Calculated properties

According to r²SCAN+D4, C4H2ON3ClF6 [P2_1/c] has a bulk modulus K of 5 GPa.
According to DFT-r2SCAN, bixbyite In2O3 [Ia-3] has a bulk modulus K of 169 GPa. In experiments on it, the bulk modulus is 194.24 GPa (cubic).
At the DFT-r2SCAN level, Cs3Mg2F7 [I4/mmm] shows a volume of 16.9 Å3/atom.
At the DFT-r2SCAN level, CuGeSiP3 [Cm] shows a theoretical density of 3.85 g/cm^3, an E_hull (compound itself excluded from the hull) of 7 meV/atom, a cohesive energy of 3.97 eV per atom and a DOS at the Fermi level of 0.04 per eV per atom.